{"formula": "gas-phase reaction TaH2F2⁻ → TaHF2⁻ + H", "xc": "ωB97M-V//ωB97X-D3(BJ)", "remark": "not checked against measurements; a ground state's spin is unsure", "dissociation energy at 0 K [eV]": 2.94}
{"formula": "clean (0001) surface of ruthenium", "case": "reaction [I]* + Ru(EtCp)2 → EtCp* + [I]Ru(EtCp) (Ru(EtCp)2 = bis(ethylcyclopentadienyl)ruthenium) at a full inhibitor layer of iodoethane (bound by EtI → C2H4* + I* + ½ H2; 2.5 per nm²), 1.57 nm² surface unit cell, gas-phase pressure of 10 Pa", "xc": "transition-state theory on r2SCAN+rVV10", "remark": "not checked against measurements; from a constrained structure, not a true saddle; with estimated vibrations", "log10 of the net rate per site in s⁻¹ at 150 °C, for this reaction in the absence of competing ones": -35.6, "log10 of the net rate per site in s⁻¹ at 250 °C, for this reaction in the absence of competing ones": -28.3, "log10 of the net rate per site in s⁻¹ at 350 °C, for this reaction in the absence of competing ones": -23.3}
{"formula": "a-InGaZnO (In:Ga:Zn = 2:1:1)", "case": "Ga atom (neighbours O at 1.83, 1.87 and 1.95 Å; H at 1.53 Å; nearest metal Zn at 2.78 Å; 1.53 Å from the defect) at an O vacancy holding one H (charge -1; as H on metal; the missing O was bonded to 1 Ga and 2 Zn; nearest metals Zn at 1.6 Å, Ga at 1.6 Å, Zn at 2.2 Å, Zn at 2.6 Å and In at 3.3 Å)", "xc": "HSE06 on r2SCAN geometries", "remark": "such values missed their lab check; a learned potential made the glass; the structure isn't a minimum in HSE06; it may ionize in a larger cell; metals trap two of the electrons, and in HSE06 such forms are almost never as stable as charge +1; the sign means little, as η is near 1", "⁷¹Ga C_Q [MHz]": 28.9, "EFG asymmetry parameter η": 0.96}
{"formula": "monoclinic ZrO2", "sg": "P21/c", "case": "Cu on Zr's site, charge +2, spin 3/2, about C1 symmetry, nucleus: Cu with 4 O at 1.80 to 1.84 Å, part of the defect, 1.84 Å from the atom with the most spin", "xc": "PBEsol on HSE06 geometries", "remark": "a lower, rearranged state exists; the ground state is unsure", "Voronoi atomic spin population ρ [electrons]": 0.059}
{"formula": "CH3CH2CH3 adsorbed on N/Ti-terminated TiN(100)", "xc": "detailed balance with unit sticking on optB88-vdW//rev-vdW-DF2", "remark": "the same calculation in rev-vdW-DF2 missed its lab check on binding energies", "log10 of the desorption rate constant in s⁻¹ at 200 °C": 11.1, "log10 of the desorption rate constant in s⁻¹ at 300 °C": 11.7, "log10 of the desorption rate constant in s⁻¹ at 400 °C": 12.2}
{"formula": "zinc-blende InP", "sg": "F-43m", "case": "Y on In's site, neutral", "xc": "r2SCAN + T-matrix and Boltzmann transport", "remark": "this method missed its lab check", "lattice thermal conductivity (LTC) with 1 × 10^17 defects/cm^3 at T = 300 K [W/m·K]": 64.0, "κ_lat(300 K) at a defect concentration of 1×10¹⁸ cm⁻³ [W/m·K]": 61.8, "lattice thermal conductivity at 300 K for a defect concentration of 1 × 10¹⁹ cm⁻³ [W/m·K]": 49.4, "lattice thermal conductivity at 300 K for a defect concentration of 1 × 10²⁰ cm⁻³ [W/m·K]": 27.5, "phononic thermal conductivity at 300 K with 1 × 10²¹ defects per cubic centimetre [W/m·K]": 12.6}
{"formula": "the gas-phase reaction HF + cyclo[OSiH2OSiH2OSiH2] → HOSiH2OSiH2OSiH2F", "case": "second reactant: a molecular model of a siloxane ring of three Si; surface modeled: silica", "xc": "ωB97X-D3(BJ)", "R_H–F (reacting bond in reactant 1) [Å]": 0.93, "Mayer bond index for the H-F bond that reacts in the first reactant": 0.97, "bond distance d(Si–O) (reactant 2, reacting bond) [Å]": 1.64, "Mayer bond order in reactant 2 of the Si–O bond involved in the reaction": 1.11, "Hirshfeld charge of the reacting Si atom in the second reactant [e]": 0.51}
{"formula": "Li + Xe system (two neutral atoms in free space)", "case": "lowest-energy state found, with respect to the isolated atoms", "xc": "scalar-relativistic ωB97M-V", "remark": "not checked against measurements", "pair potential V(r) at r = 0.35 Å [eV]": 950.5, "pair potential V(r) at r = 0.4 Å [eV]": 689.9, "pair potential V(r) at r = 0.45 Å [eV]": 517.7, "pair potential V(r) at r = 0.5 Å [eV]": 396.9, "pair potential V(r) at r = 0.6 Å [eV]": 240.9, "pair potential V(r) at r = 0.7 Å [eV]": 150.5}
{"formula": "antipolar orthorhombic (Pbca) ZrO2 doped with 12.5 cat.% Bi, charge-compensated by oxygen vacancies on 3.12% of the O sites", "case": "unstressed, disorder represented by a single Zr28Bi4O62 quasirandom cell", "xc": "PBEsol", "remark": "not checked against measurements", "shortest lattice parameter of the pseudocubic cell [Å]": 5.077, "median of the three pseudocubic lattice parameters [Å]": 5.145, "longest pseudocubic axis [Å]": 5.286}
{"formula": "clean (110) surface of tungsten", "case": "imidazole adsorbed, lateral cell area: 1.13 nm²", "xc": "r2SCAN+rVV10", "molecular ΔE_ads (negative for binding) [eV]": -2.85}
{"formula": "melt-quenched amorphous InGaZnO4 (quench rate 3 K/ps)", "case": "17 O atoms (those within 4 Å of the defect) at an O vacancy holding two H (charge 0; as two H on metals; the missing O was bonded to 1 In, 1 Ga and 1 Zn; nearest metals Zn at 2.1 Å, In at 2.1 Å, Zn at 2.7 Å, Ga at 3.0 Å and Ga at 3.1 Å)", "xc": "r2SCAN", "remark": "not checked against measurements; a learned potential made the glass", "mean initial-state chemical shift in O 1s binding energy with respect to the same sites in the defect-free host [eV]": -0.11}
{"formula": "interstitial O near the a-Al2O3/a-InGaZnO4 interface", "case": "5.3 Å into the amorphous InGaZnO4 from interface 2, bonded to 1 Ga + 1 O + 1 Zn at charge +2, bonded to 1 Ga + 2 In at charge -2", "xc": "HSE06", "remark": "one site in one model; the defect moves or rebonds away from this site; its depth differs with its charge; this method missed its lab check", "disproportionation energy U_eff for 2 D^q → D^(q+1) + D^(q−1), q = +1 [eV]": 0.36}
{"formula": "hydroxylated β-Ga2O3(010), with 5.8 terminal OH and 5.8 bridging OH per nm², after replacing 8.7 OH per nm² by F", "case": "1.37 nm² cell", "xc": "r2SCAN+rVV10", "remark": "a rebuilt layer, which a real surface needn't reach", "change in the vacuum level from the unmodified surface, with potentials aligned deep in the slab [eV]": 1.70}
{"formula": "Ruddlesden-Popper Sr2TiO4 supercell (4 f.u.) containing 1 La on the Sr sublattice and 1 Al on the Ti sublattice", "case": "lowest-energy atomic arrangement found, Pmm2 after optimization at zero stress", "xc": "r2SCAN+rVV10", "remark": "not checked against measurements", "mean bond distance around Sr [Å]": 2.650, "minimum first-shell bond length R_min of Sr [Å]": 2.425, "Sr-site ECoN": 8.7, "maximum atomic displacement of Sr relative to its ideal position [Å]": 0.09, "mean bond distance around La [Å]": 2.595, "minimum first-shell bond length R_min of La [Å]": 2.403}
{"formula": "beta-N4Si3", "case": "B replacing Si, charge state -1, free-carrier scattering neglected, defect concentration 1 × 10²⁰ cm⁻³, directionally averaged", "xc": "PBEsol (partly with r2SCAN force constants) + T-matrix and Boltzmann transport", "remark": "the same calculation in r2SCAN missed its lab check on dopants that give free carriers; the defect's scattering is probably a little low; this method makes the pure crystal's conductivity far too high; a defect's relative effect may be much too large", "relative lowering of the 300 K lattice thermal conductivity [%]": 16}
{"formula": "an isolated pair of neutral Mn and Tc atoms", "case": "lowest electronic state found, relative to the separate atoms", "xc": "scalar-relativistic Hartree-Fock", "remark": "not checked against measurements", "pair potential V(r) at r = 0.25 Å [eV]": 10938.5, "pair potential V(r) at r = 0.3 Å [eV]": 7130.5, "pair potential V(r) at r = 0.35 Å [eV]": 4765.2, "pair potential V(r) at r = 0.4 Å [eV]": 3326.4, "pair potential V(r) at r = 0.45 Å [eV]": 2383.6, "pair potential V(r) at r = 0.5 Å [eV]": 1745.4}
{"formula": "third transition state for Si–N bond breaking in silicon nitride wet etching by aqueous H3PO4 (cluster model Si(NHSiH3)2(OH)-NHSiH3)", "case": "3 further explicit waters, etchant at 1 mol/L, associative path; at this point: Si-N breaks", "xc": "B3LYP-D4/C-PCM", "interatomic distance r(Si-N) for the bond to the departing group [Å]": 2.614, "absolute value of the imaginary frequency [cm^-1]": 98}
{"formula": "sublimation 1/2 Zr2(NMe2)8(s) → ZrC8H24N4(g)", "case": "molecular crystal, C2/c symmetry, primitive-cell Z = 2, hypothetical structure with the Hf analogue as template", "xc": "rev-vdW-DF2", "remark": "this method missed its lab check on differences between like compounds", "change in zero-point vibrational energy (ZPVE) upon sublimation [kJ mol⁻¹]": -8.7}
{"formula": "corundum (Al2O3)", "case": "interstitial H adjacent to C replacing O, charge -1, atom: O with 4 Al at 1.80 to 2.08 Å, 2.6 Å from the defect", "xc": "r2SCAN", "net Bader charge on O in the ground state [e]": -1.68, "Δq_Bader(O) relative to the pristine bulk [e]": -0.01}
{"formula": "gaseous TaF(NH2)", "case": "name: amidofluorotantalum", "xc": "CCSD(T)//ωB97X-D3(BJ)", "remark": "not checked against measurements; a ground state's spin is unsure", "vertical IE [eV]": 7.45, "adiabatic ionization energy [eV]": 7.33, "EA (vertical) [eV]": 0.65, "adiabatic electron affinity [eV]": 0.80, "VDE (anion) [eV]": 1.14}
{"formula": "NH2 adsorbed on the clean MgO(100) surface", "case": "molecular adsorption, coverage 0.71 nm⁻²", "xc": "r2SCAN+rVV10", "shortest interfacial N-Mg bond, adsorbate N to substrate Mg [Å]": 2.16, "maximum change in N–H bond length upon adsorption [Å]": -0.005}
{"formula": "gaseous In(dmp)", "case": "name: (3-dimethylaminopropyl)indium", "xc": "ωB97M-V//ωB97X-D3(BJ)", "ΔE for cation relaxation from the neutral equilibrium structure [eV]": -0.21}
{"formula": "unsupported (001) nanosheet comprising 6 cationic layers of orthorhombic Pca21-HfO2", "case": "polar axis c, 1×2 cell, with 2 × (OH⁻ added on the positive face and H⁺ added on the negative face), doped with 1 Al for Hf and 1 interstitial H per 52 Å² cell, dopants in the outermost cation layer at the polarization's negative face", "xc": "LDA on r2SCAN+rVV10 geometries", "remark": "not checked against measurements", "reaction energy for Al doping that consumes corundum and H2O and yields monoclinic HfO2 [eV per Al]": -1.065}
{"formula": "HCOOH adsorbed on Mo(110) already carrying 2.7 CH2CHCH2 adsorbates per square nanometre", "case": "simulation cell of 1.12 nm² in the surface plane", "xc": "RPBE//rev-vdW-DF2", "remark": "the same calculation in rev-vdW-DF2 missed its lab check on clean surfaces", "adsorption energy E_ads (negative = bound) [eV]": -0.20, "adsorption energy penalty vs. the clean surface (positive = weaker binding) [eV]": 0.47}